| Compound | System | Functional | Remark | ¹⁷O NMR quadrupolar coupling parameter C_Q [MHz] |
|---|---|---|---|---|
| InGaZnO₄ in the amorphous state | O atom (bonded to 3 In and 1 Zn; 3.42 Å from the defect) at an O vacancy (charge 0; the missing O was bonded to 1 Ga and 3 Zn; nearest metals Zn at 1.7 Å, Zn at 1.8 Å, Ga at 1.8 Å, Zn at 2.6 Å and In at 3.4 Å) | LAK on r2SCAN geometries | such values missed their lab check; a learned potential made the glass | -2.90 |